Computed values

Calculations on an O atom (bonded to 3 In; 2.70 Å from the defect) at interstitial H (charge -1; as a hydroxyl; nearest metals Zn at 2.4 Å, Ga at 2.4 Å, Zn at 2.7 Å, In at 3.1 Å and In at 3.3 Å) in amorphous InGaZnO4 with r2SCAN (remark: not checked against measurements; a learned potential made the glass; metals trap two of the electrons, and in HSE06 such forms are almost never as stable as charge +1; includes a lasting rearrangement of the glass; without the cell's charged background, about 0.2 eV higher per unit of positive charge; with the core hole its sign may differ) yield an initial-state O 1s binding-energy shift (relative to its element's mean in the defect-free film) of -0.23 eV and an initial-state O 1s binding-energy shift (relative to the same atom without the defect) of 0.20 eV.